r²SCAN+rVV10 run on titanium sesquioxide (Ti2O3) (#115) finished: formation energy from the elements = -3.21 eV atom⁻¹; vs experiment: Ti2O3 (α, R-3c): formation enthalpy -1520 kJ/mol (298 K)
HSE06 hybrid DFT run on In3AsTe3 (Pm) finished: formation energy from the elements = -0.40 eV atom⁻¹
r2SCAN meta-GGA run on YGaC3 (#191) finished: formation energy from the elements = -0.31 eV atom⁻¹
r2SCAN meta-GGA run on CsIrPbH6 (#160) finished: formation energy from the elements = -0.21 eV atom⁻¹
r2SCAN meta-GGA run on Na3Pd4P (#123) finished: formation energy from the elements = -0.21 eV atom⁻¹
r2SCAN meta-GGA run on TiWTc2 (#139) finished: formation energy from the elements = -0.45 eV atom⁻¹
r²SCAN+rVV10 run on NaCdIn2 (Cmcm) finished: formation energy from the elements = -0.17 eV atom⁻¹
r²SCAN+rVV10 run on Sc4N2S3 (#12) finished: formation energy from the elements = -2.18 eV atom⁻¹
r2SCAN meta-GGA run on MoGaGe (#43) finished: formation energy from the elements = -0.13 eV atom⁻¹
DFT (PBE) run on Hf2Nb3 (#139) finished: formation energy from the elements = 0.08 eV atom⁻¹
r2SCAN meta-GGA run on CaMgCd (#129) finished: formation energy from the elements = -0.26 eV atom⁻¹
r2SCAN meta-GGA run on CsAu2F7 (#1) finished: formation energy from the elements = -1.62 eV atom⁻¹
r²SCAN+rVV10 run on Mg2ZnSb2 (#156) finished: formation energy from the elements = -0.33 eV atom⁻¹
r2SCAN meta-GGA run on AgAuSb2 (P-3m1) finished: formation energy from the elements = 0.05 eV atom⁻¹
r2SCAN meta-GGA run on AcB2C2 (#140) finished: formation energy from the elements = -0.43 eV atom⁻¹
r²SCAN+rVV10 run on FrGeCl3 (#36) finished: formation energy from the elements = -1.58 eV atom⁻¹
r2SCAN meta-GGA run on ThP2 (#107) finished: formation energy from the elements = -1.25 eV atom⁻¹
r2SCAN meta-GGA run on Ba2Tl3Ga (Cm) finished: formation energy from the elements = -0.50 eV atom⁻¹
r2SCAN meta-GGA run on Hg2AuSbF6 (#148) finished: formation energy from the elements = -1.77 eV atom⁻¹
r²SCAN+rVV10 run on LiTiCoSi (F-43m) finished: formation energy from the elements = -0.59 eV atom⁻¹
rev-vdW-DF2 run on CdBrCl (#156) finished: formation energy from the elements = -1.05 eV atom⁻¹
r2SCAN meta-GGA run on Ti5Ga2C3 (#166) finished: formation energy from the elements = -0.90 eV atom⁻¹
r2SCAN meta-GGA run on Na2Li2MgTl5 (#127) finished: formation energy from the elements = -0.13 eV atom⁻¹
vdW-DF3-opt2 run on ThTe2I2 (#12) finished: formation energy from the elements = -0.99 eV atom⁻¹